| Crystal | Space group | Theory | Remark | Mixing enthalpy with respect to R-3m AuRhS$_{2}$ and R-3m AuAlS$_{2}$ [meV/atom] |
|---|---|---|---|---|
| Au$_{3}$AlRh$_{2}$S$_{6}$ | C2/m, No. 12 | LDA (VWN) | doubtful: it includes the strain energy of another functional's geometry | -32.18 |